DFT results

LAK on r²SCAN geometries predicts that an In atom (bonded to 5 O; 3.34 Å from the defect) at interstitial H (charge -1; as H on metal; nearest metals Ga at 1.6 Å, Zn at 1.7 Å, In at 3.3 Å, Ga at 3.4 Å and In at 3.4 Å) in underdense amorphous InGaZnO4 of density 5.24 g/cm³ (remark: such values missed their lab check, which had only other elements; a learned potential made the glass; usually not the lowest form at this charge) has a QCC C_Q for In-115 of -50 MHz.

PBEsol (partly with r²SCAN force constants) + T-matrix predicts that the point defect Ge_{C} in 4H-SiC in P63mc (4H polytype, hexagonal (h) C site, charge +1, 1 unpaired electron) (remark: not checked against measurements; the defect's scattering is probably a little low; a weak resonance can come from the cell's size; leaves out scattering by the defect's spin or reorientation; rough, as its electronic state depends on the k-points; sensitive to a small gap between the defect's levels) has a resonance frequency for phonon scattering of 4.6 THz.

HSE06-D3(BJ)//r²SCAN+rVV10 predicts that the reaction OH* + CF3COOH → O2CCF3* + H2O (surface group's replacement) on hydroxylated α-Al2O3(0001), with 15.3 bridging OH per nm² (1.37 nm² cell) (remark: not checked against measurements) has a reaction energy from separated reactants to separated products of -0.29 eV.

HSE06 on r²SCAN geometries gives an In atom (bonded to 5 O; 3.50 Å from the defect) at interstitial H (charge -1; as H on metal; nearest metals Ga at 1.6 Å, In at 2.2 Å, Ga at 3.0 Å, Zn at 3.0 Å and Ga at 3.3 Å) in amorphous oxide with a metal composition of In:Ga:Zn = 2:3:1 (remark: such values missed their lab check, which had only other elements; a learned potential made the glass; usually not the lowest form at this charge; includes a lasting rearrangement of the glass) a QCC C_Q for In-115 of 167 MHz.